Simulation summary

In3Gd2Yb (space group #164) by PET-OMat-S (machine-learned potential) → mean atomic volume 27 Å³/atom
SnZn2Zr5 (space group #69), neutral zinc monovacancy (site 1 of 2), simulation box of 32 atoms by GGA-PBEsol → average outward movement of the atoms coordinating the defect site 0.015 Å, max. displacement of host atoms 0.293 Å
Li4ZnN2 (space group R-3m), (11-20) surface, 5.4 Å film by HSEsol → computed smallest direct gap 1.991 eV
hexagonal close-packed Al, substitutional zinc, 1 out of 48 by r2SCAN+SOC (remark: doubtful) → substitution energy 0.1 eV